Simulation summary

formula  symmetry  case  theory  calculated gap between filled and empty levels [eV]
Ti3InN (titanium indium nitride)  R-3m  Se_N, 1 in 7  DFT (LDA)  0.000